Calculated properties

AlGaAs₂ (No. 8) by PBE (remark: doubtful: it includes the strain energy of another functional's geometry) => total energy minus that of the Cm configuration in which 44% of pairs are unlike 0.050 meV atom⁻¹